Computed values

We ran r2SCAN on an O atom (bonded to 3 Ga; 2.92 Å from the defect) at interstitial H (charge +1; as a hydroxyl; nearest metals Ga at 2.5 Å, Ga at 2.6 Å, In at 2.8 Å, Ga at 2.8 Å and Ga at 2.8 Å) in amorphous In-Ga oxide (In:Ga = 1:5) (remark: not checked against measurements; a learned potential made the glass; includes a lasting rearrangement of the glass; without the cell's charged background, about 0.2 eV higher per unit of positive charge; with the core hole its sign may differ) and found that its O 1s binding energy shift without final-state effects, relative to the O average in the defect-free film is 0.13 eV and its initial-state O 1s core-level shift (CLS) from the same atom's binding energy in the pristine structure is -0.02 eV.

When an O atom (bonded to 4 In; 2.72 Å from the defect) at interstitial H (charge -1; as H on metal; nearest metals In at 1.9 Å, In at 2.0 Å, In at 2.2 Å, In at 3.0 Å and Zn at 3.3 Å) in amorphous In-Zn-O with In:Zn = 2:1 is calculated with r2SCAN (remark: not checked against measurements; a learned potential made the glass; usually not the lowest form at this charge; includes a lasting rearrangement of the glass; without the cell's charged background, about 0.2 eV higher per unit of positive charge; with the core hole its sign may differ), the O 1s binding energy shift without final-state effects, relative to the O average in the defect-free film is -0.37 eV and the initial-state O 1s core-level shift (CLS) from the same atom's binding energy in the pristine structure is 0.12 eV.

When an O atom (bonded to 3 Ga; 2.95 Å from the defect) at an O vacancy with one H 2.2 Å away (charge -1; as H on metal; the missing O was bonded to 2 Ga and 1 Zn; the metals nearest to the vacant site are Ga at 1.6 Å, Ga at 1.7 Å, Zn at 2.4 Å, Ga at 3.0 Å and Ga at 3.1 Å) in amorphous Ga-Zn-O with Ga:Zn = 5:1 is calculated with r2SCAN (remark: not checked against measurements; a learned potential made the glass; metals trap two of the electrons; without the cell's charged background, about 0.2 eV higher per unit of positive charge; with the core hole its sign may differ), the O 1s binding energy shift without final-state effects, relative to the O average in the defect-free film is -0.39 eV and the initial-state O 1s core-level shift (CLS) from the same atom's binding energy in the pristine structure is -0.07 eV.

When an O atom (bonded to 1 In and 2 Ga; to 3 In and 1 Ga without the defect; 2.45 Å from the defect) at an O vacancy with one H 2.6 Å away (charge -1; as H on metal; the missing O was bonded to 3 In and 1 Ga; the metals nearest to the vacant site are In at 1.7 Å, Ga at 2.2 Å, In at 2.2 Å, Ga at 2.5 Å and Ga at 3.5 Å) in amorphous In-Ga-O with In:Ga = 2:1 is calculated with r2SCAN (remark: not checked against measurements; a learned potential made the glass; metals trap two of the electrons, and in HSE06 such forms are almost never as stable as charge +1; without the cell's charged background, about 0.2 eV higher per unit of positive charge; with the core hole its sign may differ), the O 1s binding energy shift without final-state effects, relative to the O average in the defect-free film is -0.32 eV and the initial-state O 1s core-level shift (CLS) from the same atom's binding energy in the pristine structure is -0.19 eV.

We ran r2SCAN on an O atom (bonded to 3 In; 3.84 Å from the defect) at interstitial H (charge -1; as H on metal; nearest metals Zn at 1.7 Å, Zn at 2.0 Å, In at 2.0 Å, In at 2.8 Å and Zn at 3.3 Å) in amorphous In-Zn-O with In:Zn = 1:2 (remark: not checked against measurements; a learned potential made the glass; it may ionize in a larger cell; usually not the lowest form at this charge; without the cell's charged background, about 0.2 eV higher per unit of positive charge; with the core hole its sign may differ) and found that its O 1s binding energy shift without final-state effects, relative to the O average in the defect-free film is -0.67 eV and its initial-state O 1s core-level shift (CLS) from the same atom's binding energy in the pristine structure is -0.13 eV.

When an O atom (bonded to 2 Ga and 1 Zn; 2.91 Å from the defect) at an O vacancy holding one H (charge -1; as H on metal; the missing O was bonded to 2 Ga and 1 Zn; nearest metals Ga at 1.8 Å, Ga at 1.9 Å, Ga at 3.1 Å, Ga at 3.1 Å and Zn at 3.3 Å) in amorphous Ga-Zn oxide (Ga:Zn = 2:1) is calculated with r2SCAN (remark: not checked against measurements; a learned potential made the glass; metals trap two of the electrons; without the cell's charged background, about 0.2 eV higher per unit of positive charge; with the core hole its sign may differ), the O 1s binding energy shift without final-state effects, relative to the O average in the defect-free film is -0.11 eV and the initial-state O 1s core-level shift (CLS) from the same atom's binding energy in the pristine structure is 0.27 eV.

When an O atom (bonded to 1 In and 3 Zn; 2.93 Å from the defect) at an O vacancy (charge +2; the missing O was bonded to 1 In and 3 Zn; nearest metals Zn at 2.4 Å, In at 2.4 Å, Zn at 2.5 Å, Zn at 2.7 Å and Zn at 2.9 Å) in amorphous In-Zn-O with In:Zn = 1:3 is calculated with r2SCAN (remark: not checked against measurements; a learned potential made the glass; without the cell's charged background, about 0.2 eV higher per unit of positive charge; with the core hole its sign may differ), the O 1s binding energy shift without final-state effects, relative to the O average in the defect-free film is 0.44 eV and the initial-state O 1s core-level shift (CLS) from the same atom's binding energy in the pristine structure is 0.30 eV.

When an O atom (bonded to 3 Ga; 3.23 Å from the defect) at interstitial H (charge -1; as H on metal; nearest metals Ga at 1.6 Å, Ga at 1.9 Å, Ga at 2.9 Å, Ga at 3.0 Å and Ga at 3.4 Å) in glassy Ga2O3 is calculated with r2SCAN (remark: not checked against measurements; a learned potential made the glass; usually not the lowest form at this charge; includes a lasting rearrangement of the glass; without the cell's charged background, about 0.2 eV higher per unit of positive charge; with the core hole its sign may differ), the O 1s binding energy shift without final-state effects, relative to the O average in the defect-free film is -0.41 eV and the initial-state O 1s core-level shift (CLS) from the same atom's binding energy in the pristine structure is 0.00 eV.